pair of neutral H and V atoms in vacuum, lowest electronic state found, positive when V carries the partial positive charge; scalar-relativistic r2SCAN; dipole moment (1.2 Å apart) 1.41 D; dipole moment (1.3 Å apart) 1.56 D
SrHg2In2 [I4/mmm, #139], cell and coordinates from the r²SCAN meta-GGA; LAK + Boltzmann transport with a constant mean free path (remark: the same calculation in r2SCAN missed its lab check); apparent carrier density from the size of the mean Hall coefficient at 295 K 2.91 ×10²² cm⁻³; Hall mobility at 295 K per nm of mean free path 1.42 cm²/(V s)
β-Si3N4 [P63/m, #176], vacancy on the Si sublattice, charge -3, spin 1/2, about Cs symmetry, nucleus: N with 2 Si at 1.62 Å, 3.04 Å from the atom with the most spin, mean of 2 alike; r2SCAN on HSE06 geometries (remark: in a test radical the isotropic part was over 25% off the all-electron value); isotropic ¹⁴N hyperfine coupling a 5.91 MHz; axial ¹⁴N hyperfine coupling b (A∥ = a + 2b) 1.51 MHz
polar o-phase of ZrO2 (Pca2₁), (001) layer strained biaxially by -3%, no domain walls, long axis as 1 and polarization direction as 3, fluorite taken as the nonpolar reference; r2SCAN+rVV10 (remark: not checked against measurements; functionals disagree widely); piezoelectric constant e33 -0.60 C/m²
CH2C(C)OH adsorbate on Ir(211); r2SCAN+rVV10//rev-vdW-DF2 (remark: the same calculation in rev-vdW-DF2 missed its lab check); formation energy (against CH4(g), H2O(g) and H2(g)) 2.58 eV
atomic Rh adsorbed on Al/Rh-terminated RhAl(110); rev-vdW-DF2; net Bader charge on the adsorbate -1.00 e; work function change on adsorption (one adsorbate per 1.01 nm²) -0.24 eV; highest harmonic wavenumber of the adsorbate 183 cm-1
amorphous 3:1:1 indium-gallium-zinc oxide, O atom (bonded to 2 In and 1 Ga; to 3 In and 1 Ga without the defect; 2.72 Å from the defect) at interstitial H (charge -1; as H on metal; nearest metals In at 1.7 Å, In at 2.1 Å, In at 3.1 Å, In at 3.5 Å and Ga at 4.0 Å); r2SCAN (remark: not checked against measurements; a learned potential made the glass; usually not the lowest form at this charge; includes a lasting rearrangement of the glass; without the cell's charged background, about 0.2 eV higher per unit of positive charge; with the core hole its sign may differ); initial-state O 1s binding-energy shift (relative to its element's mean in the defect-free film) 0.20 eV; initial-state O 1s binding-energy shift (relative to the same atom without the defect) -0.10 eV
reactant complex of the gas-phase ligand exchange Rh(acac)(cod) + Zn(C2H5)2 → Rh(C2H5)(cod) + Zn(C2H5)(acac), singlet; acac: acetylacetonate, cod: 1,5-cyclooctadiene; ωB97M-V//ωB97X-D3(BJ) (remark: not checked against measurements); enthalpy at 298 K relative to the separated reactants -41.1 kJ/mol
Si3Ge (P-4m2) with As on 6.25% of the Ge sites (7.5×10²⁰ cm⁻³), ordered alloy, periodic array of neutral dopants, at the undoped r2SCAN lattice, no spin-orbit coupling; r2SCAN (remark: the same calculation in HSE06 missed its lab check; the sampled k-points may miss some valleys); optical effective mass (undoped host with as many electrons in jellium) 0.444 m_e; unscreened plasma energy (undoped host with as many electrons in jellium) 1.53 eV
NO adsorbate on the clean (110) surface of tantalum, coverage 0.81 per nm², reacted: split into N (on Ta) and O (on Ta), 1 N-O bond opened; rev-vdW-DF2 (remark: the same calculation in r2SCAN+rVV10 missed its lab check; other products may be lower); reactive adsorption energy from the gas (negative if exothermic) -9.16 eV
C14 HfAl2, cell and coordinates from the r²SCAN meta-GGA; r2SCAN + Boltzmann transport with a constant mean free path (remark: not checked against measurements); transverse orbital magnetoresistance Δρ/ρ (averaged over three axes, with field times mean free path at 100 T nm) 7.1 %; transverse orbital magnetoresistance Δρ/ρ (averaged over three axes, with field times mean free path at 1000 T nm) 160 %; longitudinal orbital magnetoresistance Δρ/ρ (averaged over three axes, with field times mean free path at 100 T nm) 3.4 %; longitudinal orbital magnetoresistance Δρ/ρ (averaged over three axes, with field times mean free path at 1000 T nm) 34 %
HF adsorbed on amorphous InGaZnO4 with 6.9 OH per nm², coverage 0.86 per nm², intact; r2SCAN+rVV10 (remark: not checked against measurements; one small patch, and a learned potential made the glass; the surface is metastable, as it has a lower form; at best metastable, as a reacted form is lower in r2SCAN+rVV10; a bond of the surface opens); adsorption energy (negative if bound) -0.97 eV